First-principles data

crystal; symmetry; system; theory; remark; formation enthalpy [eV atom⁻¹]; measured
Cd5Hg3Te8; #6; Pm configuration, 33% heteroatomic pairs; DFT (LDA); -; -0.27; -
Ca2Co2O5; #55; -; DFT-PBEsol; -; -1.89; -
Al6CoNi2; #139; -; DFT-PBEsol; -; -0.38; -
SnCP2H5I3; #38; -; DFT-r2SCAN; -; -0.01; -
As2Ni2Sr; #139; -; DFT-PBE; -; -0.67; -
Cr4MgSe8; #160; -; DFT (LDA); doubtful: it includes the strain energy of another functional's geometry; -0.43; -
NaCuF2; P4/mmm; -; PBE+D3(BJ); -; -1.75; -
SeTe2Zn3; #156; -; PBE+D3; -; -0.58; -
HfRuSi; #216; -; DFT-PBE; -; -0.39; -
AuLi3O; #221; -; PW91; -; -1.26; -
TaNbRu2; P4/mmm; -; optB88-vdW; -; -0.27; -
NbO4Sb; #119; -; DFT-PBEsol; -; -2.01; -
Al5Ni; #12; -; MACE-MPA-0 (machine-learned potential); -; -0.13; -
Pd3Pt3Si2; #47; -; DFT-PBEsol; -; -0.45; -
MoSe3TeTi; #156; -; r2SCAN+rVV10; doubtful: it includes the strain energy of another functional's geometry; -0.82; -
cubic Laves phase Co2Ta; -; -; MACE-MPA-0 (machine-learned potential); -; -0.22; -
F6HgMnRb; #74; -; PBE+U; -; -2.54; -
Al3P2Sb; #156; -; DFT-r2SCAN; doubtful: it includes the strain energy of another functional's geometry; -0.50; -
wurtzite GaP; #186; -; RPBE+D3; -; -0.43; GaP (cubic, F-43m): formation enthalpy -102.5 kJ/mol (298 K)
InY6Li; P-6m2; -; PET-MAD-S 1.6 (machine-learned potential); -; -0.09; -
MoTe4Zr; #187; -; rVV10; -; -0.40; -
Li2AgSn; Fm-3m; -; DFT-PBEsol; -; -0.31; -
AgSe2Tl; #166; -; vdW-DF-cx; doubtful: it includes the strain energy of another functional's geometry; -0.14; -
monoclinic CuF2; -; -; SCAN; "not the ground state; doubtful: it includes the strain energy of another functional's geometry"; -1.80; formation enthalpy -542.7 kJ/mol (298 K)